First-principles data

| Formula | Symmetry | Case | Functional | Remark | Result |
|---|---|---|---|---|---|
| InGa₃N₃Sb | P3m1 | (0001)-plane biaxial strain: +1% | rev-vdW-DF2 | - | density of states N(E) averaged over approximately E_F ± 0.2 eV 0.151 states/eV per atom; strain energy 2.642 meV atom⁻¹; half-trace of the in-plane stress tensor (compression negative) 2.755 GPa |
| CoPdSbAs | Pmm2 | +2.4% biaxial strain in (001), no Poisson relaxation | DFT-PBEsol | doubtful: the k-mesh, or the interpolation on it, may be too coarse | density of states N(E) averaged over approximately E_F ± 0.2 eV 0.626 states/eV per atom |
| BaSrRu₂O₆ | Fm-3m | (111)-plane biaxial strain: -1.5% | DFT (LDA) | - | density of states N(E) averaged over approximately E_F ± 0.2 eV 0.797 states/eV per atom; spin polarisation of the electronic states near the Fermi level 6.66 %; largest local spin magnetic moment μ_spin 0.640 Bohr magnetons |
| WMo₂GeSi₅ | Cm | - | WC | - | density of states N(E) averaged over approximately E_F ± 0.2 eV 0.095 states/eV per atom |